Simulation summary

hydroxylated α-cristobalite SiO2(101) (single silanols, 4.9 OH/nm²), reaction O-BEt2* + NH3 → O-BEt(NH2)* + C2H6 (co-reactant's ligand exchange; following O-H* + BEt3 → O-BEt2* + C2H6; the grafted B is bonded to one O of the surface), 1.63 nm² cell
functional: r²SCAN+rVV10
remark: this method missed its lab check on barriers
activation energy from the adsorbed state: 1.47 eV
ΔETS (vs. separated reactants): 0.58 eV
activation barrier for the reverse reaction, starting from the adsorbed products: 1.77 eV

pristine (110) face of RuAl, ordered monolayer of the carboxylic acid C12H22O2 (R-COOH → RCOO* + ½ H2, R = undec-10-enyl), 5.32 molecules per nm², 2 per cell
functional: optB88-vdW on rev-vdW-DF2 geometries
remark: not checked against measurements; r2SCAN+rVV10's magnetism here may be an artefact; noisy by about 0.05 eV
work function of the bare surface: 4.92 eV

cubic copper (Cu) in Fm-3m, No. 225, Ni_Cu–Cl_Cu defect pair, 108-site supercell, 4.41 Å apart, on lattice sites 4.37 Å apart, sharing 2 host neighbours
functional: PBEsol on rescaled r²SCAN geometries
remark: the same calculation in r2SCAN missed its lab check on indium's pairs in Cu and Ag
binding energy Eb (positive values indicate an attractive interaction): 0.014 eV

bare Ru(0001), surface Ru atom (bonded to 9 Ru, and to Ti of the adsorbate; level with the adsorbate-free surface's top heavy atom) beside intact adsorbed TiI4, coverage 0.99 per nm²
functional: r²SCAN ΔSCF on r²SCAN+rVV10 geometries
remark: its lab check passed, but had no case like this; partly dissociated, with a bond stretched by over 18%; at best metastable, as a reacted form is lower
binding energy of the Ru 3d5/2 photoemission line (zero at the Fermi level, calibrated using one measured line): 279.65 eV
binding energy offset of the ruthenium 3d5/2 photoemission peak from the substrate's own peak: -0.34 eV
initial-state term of ΔEB(Ru 3d5/2) relative to the substrate line: -0.59 eV
screening component of the substrate-referenced ruthenium 3d5/2 binding-energy shift: 0.25 eV

amorphous Ga-Zn oxide (Ga:Zn = 2:1), O atom (neighbours Ga at 1.86 Å (which has 4 O), Ga at 2.03 Å (4 O), Zn at 2.03 Å (5 O), Zn at 2.07 Å (5 O); 3.77 Å from the defect) at an O vacancy with one H 3.6 Å away (charge -1; as H on metal; the missing O was bonded to 2 Ga and 1 Zn; the metals nearest to the vacant site are Ga at 1.5 Å, Ga at 1.6 Å, Zn at 2.1 Å, Ga at 3.2 Å and Ga at 3.2 Å)
functional: r2SCAN
remark: such values missed their lab check; a learned potential made the glass; metals trap two of the electrons; includes a lasting rearrangement of the glass; the sign means little, as η is near 1
nuclear quadrupole coupling constant C_Q of ¹⁷O: -2.72 MHz
electric field gradient asymmetry parameter: 0.99

amorphous Ga-Zn oxide (Ga:Zn = 1:2), Zn atom (bonded to 4 O; 2.42 Å from the defect) at interstitial H (charge +1; as a hydroxyl; nearest metals Zn at 2.3 Å, Zn at 2.4 Å, Ga at 2.5 Å, Zn at 2.5 Å and Zn at 2.5 Å)
functional: r2SCAN
remark: such values missed their lab check; a learned potential made the glass
zinc-67 quadrupolar coupling C_Q: -14.3 MHz
electric field gradient asymmetry parameter: 0.89

the reaction Al(N(CH3)2)2(acac)* → Al(N(CH3)2)(acac)* + N(CH3)2* on Al-terminated Ni2Al3(10-11), acac: acetylacetonate
functional: harmonic transition-state theory on optB88-vdW//rev-vdW-DF2
remark: the same calculation in rev-vdW-DF2 missed its lab check on barriers
lg(k_fwd/s⁻¹) at 200 °C: 8.2
lg(k_fwd/s⁻¹) at 300 °C: 9.1
lg(k_fwd/s⁻¹) at 400 °C: 9.8
log10(k_rev/s⁻¹) at 300 °C, per site at unit coverages: 8.2
log10 of the reactive uptake coefficient per gas-surface collision at T = 300 °C: 0.0

a 4-atom Au cluster on hydroxylated monoclinic HfO2(-111), with 2.3 terminal OH and 2.3 bridging OH per nm², lowest heaped or upright form
functional: r²SCAN+rVV10
d_min(Au-Au) in the cluster: 2.50 Å
minimum distance to surface O atoms: 2.08 Å
total Bader charge of the cluster: -0.17 e
net Hirshfeld spin moment of the cluster: 0.0 Bohr magnetons
adhesion energy relative to the free cluster frozen in its supported geometry (positive = bound): 3.58 eV

gaseous SnMe2Cl2, name: dichlorodimethyltin
functional: binary-encounter-Bethe (BEB) theory on G0W0 levels//ωB97X-D3(BJ)
remark: not checked against measurements
electron-impact total ionization cross section (TICS) at 100 eV: 16.2 Å²
electron-impact total ionization cross section (TICS) at 200 eV: 12.3 Å²
electron-impact total ionization cross section (TICS) at 500 eV: 7.00 Å²
electron-impact total ionization cross section (TICS) at 1000 eV: 4.18 Å²

SiClF3* dissociation to SiClF2* + F* on the Ti5Si3(0001) surface exposing both Si and Ti
functional: rev-vdW-DF2
remark: not checked against measurements; the program warned about an electronic state
reaction energy with each species adsorbed separately: -1.43 eV

Si-site Pt complexed with H in the vicinity of the Si(001)–SiO2 interface, 3.6 Å into the Si from interface 1
functional: HISS
remark: one site in one model; not checked against measurements
Eb(H) at constant q = +1 (vs. free H atom, Eb > 0 means bound): 2.59 eV
Eb(H) at constant q = 0 (vs. free H atom, Eb > 0 means bound): 2.31 eV
Eb(H) at constant q = -1 (vs. free H atom, Eb > 0 means bound): 2.61 eV
Eb(H) at constant q = -2 (vs. free H atom, Eb > 0 means bound): 2.51 eV
binding energy relative to an isolated H atom with the Fermi level at the Si valence band maximum (positive = bound): 2.59 eV
energy required to remove H as a free atom with EF at the center of the Si bandgap: 2.31 eV

gas-phase abstraction Cu(P(CH3)3)Cp + NH2 → Cu(P(CH2)(CH3)2)Cp + NH3
functional: ωB97X-D3(BJ)
d(C-H) for the reacting bond of reactant 1: 1.10 Å
C-H Mayer BO (reacting bond, reactant 1): 0.94
Hirshfeld charge q_Cu in reactant 1: 0.28 e
Hirshfeld charge q(C) at the first reactant's reaction site: -0.17 e

AlH(CH3)2(a) → Al(CH3)2(a) + H(a) on Al-terminated Al3Ta(110) predosed to a coverage of 8.6 Cl atoms/nm², 1.4 nm² cell
functional: r²SCAN+rVV10//rev-vdW-DF2
remark: the same calculation in rev-vdW-DF2 missed its lab check on clean surfaces' barriers; the surface itself rearranges; the layer rearranges into a lower form than its reference; the layer has a lower arrangement that the search missed; counts from the reactant's rearranged layer; may include a further rebuilding of the surface; the barrier may be too low, as DFT didn't follow the whole path
activation barrier relative to the adsorbed reactant: 0.10 eV

P42/nmc-phase HfO2 whose cation sites are 18.8% Ho and whose O sites are 4.69% vacant, the vacancies compensating the dopant, stress-free, one quasi-random Hf26Ho6O61 cell
functional: r2SCAN
remark: the same calculation in r2SCAN+rVV10 missed its lab check; the polar phase is strongly distorted; the tetragonal cell is distorted, and is tetragonal only on average; nearer to cubic than to tetragonal
relative energy (polar Pca2_1 phase = 0): -47.3 meV per formula unit

the aqueous cleavage of the Si-N bond of SiF3-N(SiH3)2 (a cluster model of silicon nitride) by H3PO4, no further explicit waters, etchant at 1 mol/L, associative path
functional: ωB97M-V/C-PCM//B3LYP-D4
remark: this method missed its lab check; ωB97M-V's Si-N barriers are far below those from measured etch rates
Δ‡G at 25 °C (greatest increase from the reactants or any preceding local minimum): 44.0 kJ/mol
per-bond log10 TST rate (rate in s⁻¹) for 1 M etchant at T = 25 °C: 5.1

β-Ga2O3 (010), clean surface, reaction Ga* + 3 Hdmae(g) → Ga vacancy holding 3 H + Ga(dmae)3(g) (dmae = 2-dimethylaminoethoxide) at a top Ga atom (originally bonded to 3 O), 1.37 nm² cell
functional: RPBE//r²SCAN+rVV10
remark: r2SCAN+rVV10 missed its lab check on which materials etch; the surface is metastable, as it has a lower form
overall reaction energy per removed atom: -2.35 eV

amorphous indium-gallium oxide (2:1 In:Ga), In atom (bonded to 6 O; 3.63 Å from the defect) at an O vacancy (charge +2; the missing O was bonded to 2 In and 1 Ga; nearest metals Ga at 1.9 Å, In at 2.5 Å, In at 2.8 Å, In at 3.2 Å and In at 3.6 Å)
functional: r2SCAN
remark: such values missed their lab check, which had only other elements; a learned potential made the glass; includes a lasting rearrangement of the glass
¹¹⁵In C_Q: 188 MHz
electric field gradient asymmetry parameter: 0.57

the reaction CH3OH* → CH2OH* + H* on Mo(110) precovered with 5.3 Cl per nm², 1.12 nm² cell
functional: harmonic transition-state theory on r²SCAN+rVV10//rev-vdW-DF2
remark: the same calculation in rev-vdW-DF2 missed its lab check on clean surfaces' barriers; the layer rearranges into a higher form than its reference, and a lower one may exist; the barrier may be too high, as the path starts above the reactants' lowest state
log10(k_rev/s⁻¹) at 300 °C, per site at unit coverages: 4.2

diamond cubic elemental silicon, Sn–Au complex (SnSi–AuSi), charge +1, spin 1, about C3v symmetry, nucleus: Si with 4 Si at 2.35 to 2.36 Å, 7.72 Å from the atom with the most spin, mean of 6 alike
functional: HSE06
remark: the ground state is unsure; the isotropic part lacks core polarization
isotropic part of the ²⁹Si hyperfine tensor: -2.59 MHz
anisotropic ²⁹Si hyperfine constant b (A∥ = a + 2b): -1.01 MHz

reaction AlH(CH3)2* → Al(CH3)2* + H* on Al-terminated θ-CuAl2(001) precovered with 2.2 Me-amd per nm², 1.83 nm² cell, Me-amd: N,N'-dimethylacetamidinate
functional: rev-vdW-DF2
remark: this method missed its lab check on clean surfaces' barriers; the layer has a lower arrangement that the search missed; the clean surface's cell may differ in width
change in transition-state energy from the clean surface, with both energies relative to the gas: -0.37 eV

β-Si3N4(0001) with 6.0 NH2 and 6.0 NH per nm², reaction N-SiH2(NMe2)* + NH3 → N-SiH2(NH2)* + HNMe2 (co-reactant's ligand exchange; following N-H* + SiH2(NMe2)2 → N-SiH2(NMe2)* + HNMe2; the grafted Si is bonded to one NH of the surface), 1.50 nm² cell
functional: transition-state theory on HSE06-D3(BJ)//r²SCAN+rVV10
remark: r2SCAN+rVV10 missed its lab check on barriers
base-10 log of the elementary-step rate constant, in s⁻¹, from the adsorbed initial state at 300 °C: -2.3
base-10 log of the elementary-step rate constant, in s⁻¹, from the adsorbed initial state at 400 °C: -0.5

Sn at the Σ5 (210)[001] symmetric tilt grain boundary in bcc W, substituting for W, 1.11 solute atoms per nm²
functional: r2SCAN
nearest-neighbour Sn–W spacing (minimum): 2.90 Å
Bader partial charge on the Sn solute: -0.05 e
expansion normal to the boundary relative to the clean boundary: 0.04 Å

zinc-blende gallium monophosphide in F-43m, No. 216, As replacing Ga (AsGa), net spin 0 μB at charge 0 and 1 μB at charge -1
functional: HSE06
remark: the carrier changes its orbital on the way; from an extrapolated curve; such barriers missed their lab check, and real ones can be far lower
classical electron capture barrier at charge 0 from the configuration coordinate diagram: 0.08 eV
Marcus electron-capture barrier, q = 0: 0.09 eV

interstitial H near the interface of SiO2 on relaxed Si0.25Ge0.75(001), 1.0 Å into the amorphous SiO2 from interface 2, bonded to 1 Ge + 1 Si at charge +1, bonded to 1 Si at charge -1
functional: r2SCAN
remark: one site in one model; its depth differs with its charge; the same calculation in HSE06 missed its lab check
effective Hubbard correlation energy U of the defect at charge 0: -0.17 eV

isolated Pb atom on defective free-standing ML 1T-PtSe2 (one V_Se, upper Se sublayer)
functional: RPBE on r²SCAN+rVV10 geometries
remark: the same calculation in r2SCAN+rVV10 missed its lab check; may not be converged
E_bind at the most favourable binding site, free-atom reference, positive when bound: 2.76 eV
saddle-point energy for permeation relative to the free atom: -0.23 eV
energy at the most stable site relative to an adatom on the pristine sheet: -1.75 eV
transition-state energy for passing through the sheet, relative to an adatom on the pristine sheet: 0.77 eV

polar Pca2_1 HfO2(111) slab between the (0001) faces of two ruthenium electrodes shorted together, 6 cation planes thick, hcp Ru strained to fit the film, abrupt single-domain model, polarization counted from cubic fluorite, with 1/2 O removed and 1/2 N added for each outermost cation at its top interface, at the bottom electrode
functional: LDA on r²SCAN+rVV10 geometries
remark: the same calculation in r2SCAN+rVV10 missed its lab check; includes any change in the interface's bonding
switching-induced shift of the electron injection barrier (P away from minus toward the electrode): -0.27 eV

amorphous indium gallium zinc oxide with an atomic ratio of In:Ga:Zn = 3:2:1, Zn atom (bonded to 5 O; 3.52 Å from the defect) at an O vacancy holding two H (charge +2; as one H on metal and a hydroxyl; the missing O was bonded to 2 In, 1 Ga and 1 Zn; nearest metals Zn at 1.8 Å, Ga at 1.9 Å, In at 2.8 Å, In at 2.8 Å and In at 3.2 Å)
functional: r2SCAN
remark: not checked against measurements; a learned potential made the glass; without the cell's charged background, about 0.2 eV higher per unit of positive charge; with the core hole its sign may differ
initial-state Zn 1s core-level binding energy shift relative to the Zn average in the defect-free film: -0.29 eV
initial-state Zn 1s core-level shift (CLS) from the same atom's binding energy in the pristine structure: 0.05 eV

clean GaAs(001)-c(4×4)β, reaction NH2N(CH3)2(g) → NH2* + N(CH3)2* (dissociative adsorption) at the two atoms of one dimer (bare As and bare As), the dimer is the middle one of its block, 1.28 nm² cell
functional: RPBE//r²SCAN+rVV10
remark: not checked against measurements
E_ads of the unreacted molecule (negative = bound): 0.23 eV

tetragonal hafnium(IV) silicate (HfSiO4) in I4_1/amd, No. 141, Cd replacing Si (CdSi)
functional: HSE06
remark: a further charge may be stable
most positive thermodynamically stable charge state: 2 e
lower end of the stable charge-state range: -4 e

H3O⁺-assisted cleavage of the Ge–O bond by HF in water for the Ge(OGeH3)2(OH)-OGeH3 cluster model of GeO2, 3 further explicit waters, etchant at 1 mol/L, its parts already together, associative path
functional: PBE0-D3(BJ)/SMD//B3LYP-D4
remark: this method missed its lab check
Gibbs free energy of the reactant complex relative to the separated reactants at 25 °C: 5.3 kJ/mol
ΔG(separated reactants → TS1) for Ge-F formation with 2 H transfers at 25 °C: 35.8 kJ/mol
free energy of the adduct intermediate relative to the isolated reactants at 25 °C: 7.5 kJ/mol
Gibbs free energy change ΔG on going from the separated reactants to the second TS (Ge–O scission) at 25 °C: 24.1 kJ/mol
ΔG(separated reactants → product complex) at 25 °C: 4.4 kJ/mol

cubic cobalt disilicide (CoSi2) in Fm-3m, No. 225, interstitial H (H_i), most stable site, H next to 1 Co
functional: r2SCAN
net Bader charge of hydrogen: -0.30 e
V_Bader(H): 3.7 Å³

GaMe3 adsorbed on fluorinated α-Al2O3(0001), with 5.1 terminal F and 5.1 bridging F per nm², coverage 0.73 per nm², reacted: split into GaC2H6 (on F) and CH3 (on Al), 1 Ga-C bond opened
functional: ωB97M-V//r²SCAN+rVV10
remark: not checked against measurements; other products may be lower
reactive adsorption energy from the gas (negative if exothermic): -1.82 eV